Calculated properties

compound, space group, system, method, remark, result, experimental value
Pd3Te2, "R32, no. 155", -, r2SCAN, -, computed band-gap energy 0.00 eV, -
RuPSe, "P21/c, no. 14", "wavelength: 850, thickness: 800, diameter: 10, bias: 2.8, gap: HSE06, bands: hse06, shift: -0.29", AMSET (on HSE06's bands), with an input set by hand, electron mobility in the photodiode 56.4 cm2/V·s; hole mobility in the photodiode 206.0 cm2/V·s, -
InSb(P2O7)2, Pna21, -, r2SCAN, -, bulk elastic modulus 64 GPa, -
SrFeSbO5, "Pbam, no. 55", -, r2SCAN+U, -, ρ_calc 5.42 g/cm^3; formation energy ΔEcp relative to the most competing phases 68 meV per atom, -
Ti3InO, Cmcm, -, r2SCAN with the coupling to phonons, -, "linear specific heat coefficient γel (r2SCAN, incl. any SOC correction) 7.96 mJ/(mol K²)", -
Fe3Co7, P4/mmm, (110) surface, r2SCAN, -, work function φ 4.89 eV, -
MgZnSe2, Pmn21, -, "AMSET without the carriers' screening of phonons (r2SCAN's bands fitted to HSE06's, with spin-orbit coupling)", -, "ratio of POP to total scattering rate for electrons in the pristine crystal at T = 600 K 97 %; n-type power factor anisotropy at 600 K (AMSET, best-axis peak over worst-axis value at the same doping) 1.1; AMSET power factor at 600 K and optimal electron doping along the most favourable axis 3.6 μW/(cm K²); electrical conductivity σ calculated with AMSET for 10¹⁹ cm⁻³ electron doping at 600 K 103 S/cm; μe (n = 10¹⁹ cm⁻³, 600 K, AMSET) 65 cm2/V·s", -
Bi2Mg4O9, P-3c1, -, r2SCAN, -, "lattice thermal conductivity κa at 300 K from r2SCAN BTE calculations 7.49 W/(m·K); b-axis κl at T = 300 K obtained by solving the BTE with the r²SCAN functional 7.49 W/(m·K); c-axis lattice thermal conductivity at 300 K from the Boltzmann transport equation with r2SCAN 9.07 W/(m·K); thermal-conductivity-weighted median phonon mean free path at 300 K from r2SCAN BTE calculations 95.0 nm; lattice contribution to the thermal conductivity at 300 K (directional average, single isotope per element, r2SCAN + BTE) 8.09 W/(m·K); Γ_4ph/Γ_total of heat-carrying phonons at 300 K (r2SCAN, BTE) 2.8 %", -
BaAu2GeSe4, "I222, no. 23", -, r2SCAN+rVV10, -, rigidity modulus 10 GPa; modulus of elasticity 28 GPa, -
Ti3WN6, "Cmc21, no. 36", -, Boltzmann equation in r2SCAN, -, "coherence fraction κC/(κP + κC) at 300 K from r2SCAN BTE calculations 12.39 %; lattice thermal conductivity anisotropy ratio κ_max/κ_min at 300 K (BTE, r2SCAN) 2.37; κ_lat along the lowest-conductivity axis (T = 300 K, BTE, r²SCAN) 2.73 W/(m·K); r2SCAN Boltzmann-equation mean phonon linewidth relative to frequency at 300 K 2.35 %; average κL at 300 K (BTE, r2SCAN) 5.04 W/(m·K); average lattice thermal conductivity at 300 K for a grain size of 20 nm (r2SCAN) 2.88 W/(m·K)", -
zinc-blende magnesium selenide, "F-43m, no. 216", -, HSE06, -, computed band-gap energy 3.64 eV, "band gap 4.05 eV (zinc blende, 300 K)"
TaNb4Sb2, I4/mmm, -, r2SCAN+rVV10, -, spin polarization P of the electric current (P < 0 for minority spin) 0.00 %; root-mean-square band velocity at EF 4.63 10⁵ m/s; lowest Drude plasma frequency in any crystal direction 2.96 eV; resistivity scaling figure of merit ρ0 × λ 11.8 10⁻¹⁶ Ω m²; best-axis ρλ product 9.2 10⁻¹⁶ Ω m²; ρλ figure of merit along the least favorable axis 28.1 10⁻¹⁶ Ω m², -
Mg3Ti2O7, "Cmc21, no. 36", -, r2SCAN, -, high-frequency dielectric constant ε∞ (r2SCAN) 4.68, -
Zn3Al24O40, "Cm, no. 8", -, HSE06, -, ΔEf -2.90 eV atom⁻¹, -
Li2HgSiTe4, "I-42m, no. 121", -, "a model fitted to full electron-phonon transport (PBEsol, on bands fitted to HSE06's, with spin-orbit coupling)", -, optimal orientation-averaged n-type S²σ from a model fitted to full e-ph matrix elements 10 μW/(cm K²), -
CdAlSbTe, R3m, -, r2SCAN, -, "lattice thermal conductivity κa at 300 K from r2SCAN BTE calculations 9.83 W/(m·K); b-axis κl at T = 300 K obtained by solving the BTE with the r²SCAN functional 9.83 W/(m·K); c-axis lattice thermal conductivity at 300 K from the Boltzmann transport equation with r2SCAN 7.02 W/(m·K); thermal-conductivity-weighted median phonon mean free path at 300 K from r2SCAN BTE calculations 62.0 nm; lattice contribution to the thermal conductivity at 300 K (directional average, single isotope per element, r2SCAN + BTE) 9.08 W/(m·K); Γ_4ph/Γ_total of heat-carrying phonons at 300 K (r2SCAN, BTE) 19.7 %", -